First-principles data

Crystal  Symmetry  System  Method  Remark  Result  experiment
AuBi₇Cl₄₈K₂₄  P1̄  -  HSEsol  -  calculated band gap with spin-orbit coupling 1.89 eV; density 2.84 g/cm³; energy above competing phases 23 meV/atom  -
MgO₂Zn  Pmc2₁  -  DFT-r2SCAN  -  electronic permittivity by r2SCAN 3.38  -
KGa3Cl8  P2/c  -  DFT-HSE06  -  calculated least direct gap 5.02 eV; calculated band gap with spin-orbit coupling 4.95 eV  -
O₂Ti  C2/m  -  DFT-r2SCAN  -  mean surface energy of the equilibrium shape 0.42 J/m²; share of the equilibrium shape on its main form of face 63 %; flatness of the equilibrium shape 3.22; elongation of the equilibrium shape 1.11; sphericity of the equilibrium shape 0.70; formation energy of a 5 nm particle -3.189 eV per atom  O2Ti (rutile, P42/mnm): mean surface energy 2.2 J/m² (anhydrous surface)
O₆PbSnTi  P4₂nm  -  r²SCAN+rVV10  -  density 7.20 g/cm³; energy above competing phases 41 meV/atom; cohesive energy 5.25 eV/atom  -
LiSc₄Si₃TeY₃  P4/nmm  -  DFT-r2SCAN  -  volume 23 Å³ per atom  -
CaIr₂P₂ (202̄1)  P3₂21  -  DFT-r2SCAN  -  work function 4.3 eV  -
α-MoTe₂  -  -  DD-RSH-CAM with spin-orbit coupling  -  calculated band gap 1.1 eV  band gap 1.0 eV (single crystal, resistivity versus temperature)
AgPt₃Sn₆  P3̄m1  -  DFT-r2SCAN  -  density 10.32 g/cm³; energy above competing phases 122 meV/atom; cohesive energy 4.22 eV/atom; states at Fermi level 0.39 per eV per atom  -
O₂Pd  Pa3̄  -  DFT-r2SCAN  -  magnetic moment 0.0 μB per atom  -
C₄₉O (213̄1)  R3m  -  DFT-r2SCAN  may be polar  surface energy 4.3 J/m²  -
As₂Na₂OTi₂  I4/mmm  face: (0 0 1)  DFT-r2SCAN  -  share of the equilibrium shape on {001} 60 %  -
Ac₄AsP₃  Pm3̄m  -  DFT-HSE06  -  calculated least direct gap 0.50 eV  -
Co₂GaLu₂ (0 1 1)  Immm  no spin  DFT-PBEsol  -  work function 4.0 eV  -
AgMnS₂ (1 0 1)  I4̄2d  -  DFT-r2SCAN  -  surface energy 0.5 J/m²  -
IrNb₃  P4/mmm  -  DFT-r2SCAN  -  density 11.50 g/cm³; energy above competing phases 187 meV/atom; cohesive energy 6.91 eV/atom; states at Fermi level 0.74 per eV per atom  IrNb3 (Pm-3n): density 11.52 g/cm³
AgO₅TaTi  P1̄  -  DFT-HSE06  -  calculated band gap 3.6 eV  -
Co₃Si (1 1 0)  Fm3̄m  slab: large  RPBE  -  adsorption energy of N by RPBE -0.37 eV; adsorption energy of O by RPBE 0.06 eV; adsorption energy of N less that of O by RPBE -0.43 eV  -
Fe₂GeNb₂Si (0 1 0)  Pmc2₁  -  DFT-r2SCAN  -  surface energy 2.3 J/m²  -
Ga6Ge2BiAs3  Cm  -  DFT-r2SCAN  -  magnetic moment 0.0 μB per atom  -
O₅V₂  P4mm  -  r²SCAN+rVV10  no self-trapped carrier was found  electron self-trapping energy 0.00 eV  -
Be₂CdS₅Zn₂  P2₁  P dopant on a S site  r²SCAN+rVV10, against HSE06's band edges  -  defect's deepest level, from the nearer band edge 1.18 eV; defect's acceptor level, above the valence-band top 1.18 eV; defect's classical barrier to capture 4.06 eV; peak energy of the acceptor's emission 2.43 eV  -
O₆Sr₃W  R3̄  -  DFT-r2SCAN  -  bulk modulus 103 GPa  -
HgS₃Zn₂ (1 1 0)  Cmc2₁  -  r²SCAN+rVV10  -  semilocal ionisation energy 6.05 eV; semilocal electron affinity 4.46 eV  -
BiSc₆Se₄  Cmcm  neutral Se vacancy defect, Se-rich  DFT-r2SCAN  -  formation energy 4.0 eV  -
InN₆Re₃  P3₁  -  DFT-HSE06  -  calculated band gap 1.0 eV  -
AcRhSi₃ (0 0 1)  C2/m  -  DFT-r2SCAN  -  surface energy 1.1 J/m²  -
MgP₂  P4₁2₁2  -  DD-RSH-CAM  -  calculated band gap 2.4 eV  -
CrB-type RhTh  -  -  DFT-r2SCAN  -  root-mean-square Fermi velocity 6.57 10⁵ m/s; plasma frequency along a 5.47 eV; plasma frequency along b 4.49 eV; plasma frequency along c 6.16 eV  -
BeO₄Zn₃  Cm  -  DFT-HSE06  -  magnetic moment 0.0 μB per atom  -
Pd3PtSb4  P2/m  -  DFT-r2SCAN  -  bulk modulus 120 GPa  -
FGa₃O₄ (0 0 1)  C2/m  -  band alignment in G0W0 (on r²SCAN's bands)  -  ionisation energy by G0W0 11.68 eV; electron affinity by G0W0 at the most stable face 6.85 eV  -